First-principles data

Calculations on the mercury cadmium zinc selenide Hg2Cd2ZnSe5 in I-4m2, No. 119 with r2SCAN+rVV10 yield a ρ of 6.60 g/cm3, a signed distance to the hull of all other phases (positive above) of 23 meV/atom and an E_coh per atom of 2.47 eV per atom.
Calculations on intermetallic FeCo6 in C2/m, No. 12 with r²SCAN yield a ρ of 8.76 g/cm3, a signed distance to the hull of all other phases (positive above) of 6 meV/atom, an E_coh per atom of 4.77 eV per atom and a total density of states (TDOS) at EF of 0.86 per eV per atom.
With r2SCAN+rVV10, we obtain for KNa2ScI6 in R3 a ρ of 3.83 g/cm3, a signed distance to the hull of all other phases (positive above) of 40 meV/atom and an E_coh per atom of 3.07 eV per atom.
Calculations on Bi2(SeO3)2(SeO4) in C2/c, No. 15 with r2SCAN+rVV10 yield a ρ of 6.23 g/cm3, a signed distance to the hull of all other phases (positive above) of -23 meV/atom and an E_coh per atom of 3.84 eV per atom.
With r²SCAN, we obtain for the barium gallium germanide Ba2GaGe in Amm2, No. 38 a ρ of 4.99 g/cm3, a signed distance to the hull of all other phases (positive above) of 39 meV/atom and a total density of states (TDOS) at EF of 0.78 per eV per atom.
Experiment gives PbBi2Te4 (R-3m) a density of 7.92 g/cm³ (trigonal). With vdW-DF-cx, we obtain for rucklidgeite (PbBi2Te4) a ρ of 7.99 g/cm3 and a signed distance to the hull of all other phases (positive above) of -4 meV/atom.
With r2SCAN+rVV10, we obtain for Cd2SbAs2Cl in C2/c, No. 15 a ρ of 5.37 g/cm3, a signed distance to the hull of all other phases (positive above) of 22 meV/atom and an E_coh per atom of 2.57 eV per atom.
With r²SCAN, we obtain for Ta2CrOs in Fm-3m a ρ of 16.36 g/cm3, a signed distance to the hull of all other phases (positive above) of -28 meV/atom, an E_coh per atom of 7.19 eV per atom and a total density of states (TDOS) at EF of 0.25 per eV per atom.
Calculations on AlGeO3 in P-31m, No. 162 with r²SCAN yield a ρ of 4.21 g/cm3, a signed distance to the hull of all other phases (positive above) of 19 meV/atom and an E_coh per atom of 5.66 eV per atom.
With r²SCAN, we obtain for Ba8As5H in I-4 a ρ of 4.97 g/cm3, a signed distance to the hull of all other phases (positive above) of 14 meV/atom and an E_coh per atom of 3.62 eV per atom.
With r²SCAN, we obtain for HfMnNi4 in F-43m a ρ of 10.27 g/cm3, a signed distance to the hull of all other phases (positive above) of 25 meV/atom, an E_coh per atom of 5.11 eV per atom and a total density of states (TDOS) at EF of 0.81 per eV per atom.
Calculations on CaB2C6 in Cmmm, No. 65 with r²SCAN yield a ρ of 2.15 g/cm3, a signed distance to the hull of all other phases (positive above) of 26 meV/atom, an E_coh per atom of 6.91 eV per atom and a total density of states (TDOS) at EF of 0.00 per eV per atom.
With r²SCAN, we obtain for ZnGeAsP in I212121 a ρ of 4.78 g/cm3, a signed distance to the hull of all other phases (positive above) of 7 meV/atom and an E_coh per atom of 3.15 eV per atom.
Calculations on Ca2FeH6 in Fm-3m with r²SCAN yield a ρ of 2.77 g/cm3, a signed distance to the hull of all other phases (positive above) of -157 meV/atom and an E_coh per atom of 3.14 eV per atom.
Calculations on intermetallic ScPd6Bi in P4/mmm, No. 123 with r²SCAN yield a ρ of 11.28 g/cm3, a signed distance to the hull of all other phases (positive above) of -3 meV/atom, an E_coh per atom of 4.43 eV per atom and a total density of states (TDOS) at EF of 0.23 per eV per atom.
With r²SCAN, we obtain for Y3Ni2Zn9 in Immm a ρ of 6.89 g/cm3, a signed distance to the hull of all other phases (positive above) of 35 meV/atom, an E_coh per atom of 2.87 eV per atom and a total density of states (TDOS) at EF of 0.59 per eV per atom.